Calculated properties

In the lab, VSi2 (P6222) shows a band gap of 0 eV (a metal, no gap). vanadium disilicide (I4/mmm) was studied in HSE06, where its theoretical band gap equals 0.00 eV.
Within PBEsol, CuCsF6 (R-3) (constrained to the CsAuF6 lattice) is found to have a hole mass (harmonic mean over directions) of 7.359 m_e.